Computed values

Task: estimate the vdW-DF3-opt1 result for C4 Hf1 Si1 W2 [P3m1, no. 156].
Answer: computed band gap 0.0 eV

Task: estimate the DFT-HSE06 result for Co1 F6 Fr1 [R-3, no. 148].
Answer: computed band gap 2.9 eV

Task: estimate the DFT-HSE06 result for Ag1 Ca3 In2 [P4/mmm, no. 123].
Answer: computed band gap 0.0 eV

Task: estimate the DFT-HSE06 result for Cu3 Ir1 [Pmmm, no. 47] (in the IrRh3 lattice).
Answer: computed band gap 0.0 eV